Computed values

According to r2SCAN, the hafnium nickel silicide HfNiSi (Pnma) has a net spin moment of 0.00 μB per atom.
According to r2SCAN+rVV10, the aluminum tin tantalum oxide AlSnTaO₆ (P321) has a net spin moment of 0.00 μB per atom.
At the r2SCAN level, MgBe(SeO4)2 (P-4) shows a net spin moment of 0.00 μB per atom.
At the r2SCAN level, Ga5Ge3 (P-43m) shows a net spin moment of 0.00 μB per atom.